Computed values

compound  symmetry  system  theory  remark  surface formation energy [J m-2]
alpha-O2Te  -  (112) slab  r²SCAN  -  0.53
PtS3Sn  R3m, rhombohedral  (0001) slab  r²SCAN+rVV10  -  0.17
Cr8LaSi8Th3  P4/mmm, tetragonal  (001) slab  r²SCAN  -  1.91
AlGeTe  R-3m, rhombohedral  (0001) slab  r²SCAN+rVV10  -  0.12
F5Fe2KO  P4/mmm, tetragonal  (001) slab  r²SCAN+U  -  0.62
As4Te4  P21/c  (11-1) surface  r²SCAN+rVV10  -  0.24
full-Heusler Fe2SbTi  -  (110) slab  r²SCAN  -  1.51
Fe9GaLu2  P-6m2, hexagonal  (20-23) slab  r²SCAN  -  2.01
Fe5Ga6Pd  Immm, orthorhombic  (100) slab  r²SCAN  -  1.34
NaIn3  C2/m  (101) surface  r²SCAN  -  0.46
MnSiO3  R-3  (2-1-13) surface  r²SCAN+U  -  0.90
La3Sb13Te3Th9  R3, rhombohedral  (12-32) slab  r²SCAN+rVV10  may be polar  1.07